[GW (G0W0@PBE)] cubic CaF2 in Fm-3m, uniaxially strained by +1% along [001], zero transverse strain: theoretical minimum direct energy gap = 10.63 eV [observed: unstrained CaF2 (fluorite, Fm-3m): smallest direct gap = 11.7 eV (single crystal, Γ15-Γ1 interband transition, above exciton peak, reflection spectra)]
[PET-OMat-S (machine-learned potential)] orthorhombic MgGeN2 in Ima2: atomic volume = 14 Å^3/atom
[DFT-PBEsol] tetragonal ordered EuCd0.5Zn0.5 in P4/mmm, under an applied pressure of 1 GPa: magnetization M = 3.5 μB per atom
[DFT-PBEsol] trigonal VMnAlC in P3m1, P3m1-ordered, unlike-pair fraction 33% (remark: doubtful: it includes the strain energy of another functional's geometry): ΔE relative to the P-6m2 configuration = 3.501 meV/atom
[DFT (LDA)] Ca2CuO2Cl2 in I4/mmm: N(E) within ~0.2 eV of EF = 0.117 states/eV per atom
[DFT-PBEsol] hexagonal Al2InGaSe6 in P-6m2: calculated density = 4.916 g/cm^3, mean NN distance = 2.578 angstrom, lattice parameter along the a axis = 4.162 angstrom, cell parameter along the c axis = 16.04 angstrom, average nearest-neighbor distance at the 6-coordinate Al site = 2.707 angstrom
[DFT-PBEsol] defect chalcopyrite HgGa2Se4 in I-4, +0.75% uniaxial strain along [001]: directionally averaged hole effective mass (harmonic mean) = 0.210 mₑ, strain energy Es = 0.110 meV/atom, uniaxial stress (+ tensile, − compressive) = 0.228 GPa
[DFT-PBEsol] monoclinic NaKH2O2 in Pm: calculated density = 2.022 g/cm^3, mean NN distance = 1.461 angstrom, lattice parameter along the a axis = 3.875 angstrom, length of lattice vector b = 3.832 angstrom, cell parameter along the c axis = 5.530 angstrom, β (conventional cell) = 106.0 degrees